Within DFT (r2SCAN), Pd4Fe10CrV (Cmmm, orthorhombic) (remark: doubtful: it includes the strain energy of another functional's geometry) is found to have a CrFe5Pd2–VFe5Pd2 mixing energy (I4/mmm endmembers as reference) of -5.489 meV/atom.